DFT results

CuAs2O6 (P-1), -2.4% [010] uniaxial strain; HSE06+D3; volume: 14.0 Å³/atom